r2SCAN+rVV10//rev-vdW-DF2 run on the reaction 2 NH* → NH2* + N* on N/Ti-terminated TiN(100) (remark: the same calculation in rev-vdW-DF2 missed its lab check) finished: activation barrier from the separately adsorbed reactants = 1.25 eV
DD-r2SCAN run on monoclinic HfO2 (space group P21/c), Cu on Hf's site, net spin 1 μB at charge 0 and 2 μB at charge -1, in a metastable form at charge -1 (remark: the same atoms are lower as another defect; such values missed their lab check) finished: relaxation energy (charge 0, from the geometry of charge -1) = 1.13 eV, Huang Rhys factor (charge 0, from the geometry of charge -1) = 25, effective phonon energy (charge 0, along the 0/-1 configuration coordinate) = 40 meV, relaxation energy (charge -1, from the geometry of charge 0) = 1.22 eV, Huang Rhys factor (charge -1, from the geometry of charge 0) = 28, effective phonon energy (charge -1, along the 0/-1 configuration coordinate) = 38 meV
PBEsol on HSE06 geometries run on 4H-silicon carbide (space group P6₃mc), vacancy-O pair (V_Si–O_C), 4H polytype, charge +1, spin 3/2, on the hexagonal site of C and the quasi-cubic site of Si, about Cs symmetry, nucleus: Si with 4 C at 1.83 to 1.89 Å, 1.83 Å from the atom with the most spin, mean of 2 alike (remark: a state with opposed spins is lower; not HSE06's ground state; the isotropic part lacks core polarization) finished: isotropic ²⁹Si hyperfine coupling a = 8.63 MHz, axial ²⁹Si hyperfine coupling b (A∥ = a + 2b) = 0.09 MHz
transition-state theory on r2SCAN+rVV10 run on amorphous SiC:H dielectric whose H atomic fraction is 42% (represented by Si₄₀C₄₄H₆₀), reaction Si-H + NH3 → Si-NH2 + H2 of one molecule with one Si-H bond, one representative 1.49 Å bond, attacked Si coordinated by 2 H and 2 C, leaving H by 1 Si (remark: not checked against measurements; the glass is a bond-switching model; may be several orders of magnitude too high; no tunnelling or back reaction) finished: log10 of the rate constant in s⁻¹ (once the molecule is beside the bond, 25 °C) = -20.7, log10 of the rate per bond in s⁻¹ (in equilibrium with the gas at 1 bar, 25 °C) = -27.1